DFT results

monoclinic CaFeO2Cl(100) surface (C2/m, #12), thickness t = 9.4 Å | SevenNet-0 (machine-learned potential) (remark: not the ground state) | surface energy σ 0.7 J/m²
AuBi2As, (11-20)-oriented film, about 10 Å thick, orientation given in the ordered crystal's axes, with silver in place of the outermost gold | DFT (LDA) | electron work function 4.3 eV
monoclinic TiPt5 (P2/m, #10) | DFT-r2SCAN | unit-cell edge length a 3.889 Å | unit-cell parameter b 3.979 Å | c-axis lattice parameter 6.206 Å | ρ 18.63 g/cm^3 | average nearest-neighbor distance 2.719 Å | average distance from Ti to its 12 nearest neighbors 2.753 Å
Mg5Rh6Cu (Immm), (001) surface, 19.4 Å film | WC (remark: doubtful: it includes the strain energy of another functional's geometry) | surface energy σ 1.8 J/m²
tetragonal Sc3Zn2In(101) surface (P4/mmm, #123), thickness t = 9.5 Å | DFT-r2SCAN | theoretical Eg 0.0 eV
tetragonal ordered CdSe0.6Te0.4 (I-4m2, #119), neutral Cd monovacancy (V_Cd) (site 2 of 3), supercell size: 30 atoms, reference: pure elements | BEEF-vdW (remark: doubtful: it includes the strain energy of another functional's geometry) | E_form 2.6 eV
tetragonal RbK2H2F(110) surface (I4/mmm, #139), thickness t = 5.6 Å | DFT-r2SCAN | surface energy σ 0.2 J/m²
monoclinic MgWSe4 (P2/c, #13) | DFT-PBEsol | theoretical Eg 0.0 eV
trigonal MgCuAs (P3m1, #156) | DFT-r2SCAN | formation energy per atom -0.4 eV per atom
orthorhombic TaTe5 (Cmcm, #63) | r2SCAN+D3(BJ) | unit-cell edge length a 3.784 Å | unit-cell parameter b 14.25 Å | c-axis lattice parameter 13.94 Å | ρ 7.237 g/cm^3 | average nearest-neighbor distance 2.855 Å | average layer spacing d_avg 7.124 Å
Hf3MnIr2 (P4/mmm), (110) surface, 4.6 Å film | DFT-r2SCAN | highest spin magnetic moment among all atomic sites 3.528 μ_B
Yb2Si2O7, (110) film, about 11 Å thick | DFT-r2SCAN (remark: 4f levels left out) | theoretical minimum direct energy gap 4.613 eV
hexagonal Zr4GaSnC2(11-20) surface (P-6m2, #187), thickness t = 8.3 Å | DFT-r2SCAN | density of states within about 0.2 eV of the Fermi energy 0.549 states/eV per atom
rhombohedral Mg2CdZn4O7 (R3m, #160) | DFT-r2SCAN | theoretical maximum gap around the Fermi energy 0.969 eV | theoretical gap between the highest occupied and lowest unoccupied levels 0.969 eV
cubic MgZrPdZn(110) surface (F-43m, #216), thickness t = 9.2 Å | DFT-r2SCAN | electron work function 3.9 eV
trigonal Rb2LiCrBr6(10-10) surface (P-3m1, #164), thickness t = 18.9 Å | MS1 | magnetization M 0.3 μB/atom